Calculated properties

monoclinic Mg₂Zn₄SSe₂Te₃ (Pm, #6) by PBEsol0 (remark: doubtful: it includes the strain energy of another functional's geometry) -> ΔE_mix vs. Pm Zn₆SSe₂Te₃ and Pm Mg₆SSe₂Te₃ 16.59 meV per atom